Simulation summary

DFT-PBEsol run on MnFe2Co, (11-20) slab, thickness of about 7 Å, with substitution of the outermost Mn by Ni (remark: doubtful) finished: density of states within about 0.2 eV of the Fermi level = 1.258 states/eV per atom, spin polarisation near the Fermi level = -10.94 %, largest spin moment on one atom = 2.713 μB
HLE17 run on rhombohedral Ti2V2C3N (No. 166), (11-20)-oriented surface, 7.4 Å thick finished: work function = 4.58 eV